{"formula": "bare Ag(111) following hydrogen adsorption, 20.8 × 10¹⁴ cm⁻² H added", "case": "removal of one surface atom as Ag(g), cell area 0.86 nm²", "xc": "r²SCAN+rVV10", "remark": "not checked against measurements; a rebuilt layer, which a real surface needn't reach; an upper bound", "removal energy (at the easiest site found, with any ligands taken from the surface) [eV]": 3.64}